| Compound | System | Method | Remark | Contribution of the assigned motion to the band [%] |
|---|---|---|---|---|
| amorphous SiO2 with 4.1 OH/nm² | band of the rock of CH3 bonded to Si (the highest in wavenumber of 3 such; 2 modes per cell) at the reacting site before the step O-H* + O-SiMe2(NMe2)* → (O)2SiMe2* + HNMe2 (earlier: SiMe2(NMe2)2 binds at O-H and loses NMe2 as HNMe2), A_cell = 1.5 nm² | r2SCAN+rVV10 | one small patch, and a learned potential made the glass | 75 |